Simulation summary

| formula | symmetry | theory | remark | result |
|---|---|---|---|---|
| Rb2AuCuTe2 | C2/m, no. 12 | PBEsol | - | hole eff. mass (directional harmonic avg.) 0.325 m_0; arithmetic mean of the Voigt and Reuss shear moduli 4.12 GPa; E_Hill 11.23 GPa; isotropic Poisson ratio (VRH) 0.362; longitudinal wave speed cL in a polycrystal 1.948 km/s |
| Al2PSbO8 | Cmmm, no. 65 | r2SCAN+rVV10 | - | hole eff. mass (directional harmonic avg.) 1.425 m_0 |
| Rb2KAu3Bi2 | R-3m, no. 166 | LDA | - | hole eff. mass (directional harmonic avg.) 0.392 m_0 |
| ScPdP | F-43m, no. 216 | r2SCAN | - | hole eff. mass (directional harmonic avg.) 0.216 m_0 |
| PbHg4S4Se | R3m, no. 160 | PBEsol+D3(BJ) | doubtful: the gap is so narrow that the bands may be inverted | hole eff. mass (directional harmonic avg.) 0.677 m_0 |
| SrAg2Se2 | P-3m1, no. 164 | WC | - | hole eff. mass (directional harmonic avg.) 0.160 m_0 |
| CsLiGa2S4 | I-4 | r2SCAN+D3(BJ) | doubtful | hole eff. mass (directional harmonic avg.) 1.192 m_0 |
| KBi2NbO6 | C2/m, no. 12 | r2SCAN+rVV10+SOC | - | hole eff. mass (directional harmonic avg.) 2.273 m_0 |
| MgAs2O6 | P-31m, no. 162 | EV93 | doubtful | hole eff. mass (directional harmonic avg.) 2.918 m_0 |
| NaIn2GaCl4 | P2/m, no. 10 | PBEsol | doubtful | hole eff. mass (directional harmonic avg.) 0.285 m_0 |
| Al3GaSb3P | R3m, no. 160 | PBEsol | - | hole eff. mass (directional harmonic avg.) 0.165 m_0; arithmetic mean of the Voigt and Reuss shear moduli 32.59 GPa; E_Hill 82.65 GPa; ω_max(Γ) of the simulation cell 368.1 cm⁻¹; mixing enthalpy with respect to P-43m Ga4Sb3P and P-43m Al4Sb3P 2.619 meV/atom; isotropic Poisson ratio (VRH) 0.268 |
| B5PAs2Sb2 | Imm2, no. 44 | r2SCAN | - | hole eff. mass (directional harmonic avg.) 0.220 m_0 |